With DFT (r2SCAN), we obtain for CrRu3Si4 in R3 (on the lattice of CrCo3Si4) a computed band gap of 0.00 eV.

With DFT (r2SCAN), we obtain for TiTaGe2 in Pmm2 (+3.6% biaxial strain in the (001) plane, other dimensions held) a computed band gap of 0.00 eV.

Calculations on Cu2ZnSnO4 in P4mm (at 6 GPa) with r2SCAN+D3(BJ) yield a computed band gap of 0.00 eV.

With RPBE, we obtain for Ti2CSi in R-3m (+1.5% biaxial strain in the (10-10) plane, other dimensions held) a computed band gap of 0.00 eV.

With hybrid DFT (HSE06), we obtain for HfNiGe in F-43m a computed band gap of 0.74 eV.

With r2SCAN+rVV10, we obtain for HfZrTi2S8 in C2/m (on the lattice of HfZrSn2S8) a computed band gap of 0.39 eV.

With hybrid DFT (HSE06), we obtain for GaS in P63mc a computed band gap of 2.28 eV. Experiment gives GaS (phase not stated) a band gap of 2.53 eV (single crystal, 298 K, indirect).

With DFT (PBEsol), we obtain for Mo3Si5C8 in P3m1 (+0.75% biaxial strain in the (0001) plane) a computed band gap of 0.00 eV.